alpha-Al2O3, tungsten replacing aluminum (WAl), spin state with total moment 1 μB for defect charge -2 and 0 μB for defect charge -3 / DD-r2SCAN (remark: one charge is never the lowest (negative U); a lower state was found; such values missed their lab check) / relaxation energy (charge -2, from the geometry of charge -3) 1.86 eV / relaxation energy (charge -3, from the geometry of charge -2) 1.65 eV